Computed values

WHfCAl [No. 160], lattice fixed to that of WTiCAl by r2SCAN meta-GGA → DOS within ~0.2 eV of EF 0.471 states/eV per atom, mean Fermi speed 3.981 10⁵ m/s
TiSiP2I2 [No. 6], P = 2 GPa by r²SCAN+D3(BJ) → DOS within ~0.2 eV of EF 0.266 states/eV per atom